KCuCl₂ (I-42d, no. 122), +1.5% biaxial strain in (001), no Poisson relaxation | r²SCAN | wavenumber of the lowest-lying optical phonon at the Brillouin zone centre (negative if imaginary): 41.31 cm^-1 | ⟨ε∞⟩: 3.095 | directionally averaged long-wavelength refractive index: 1.759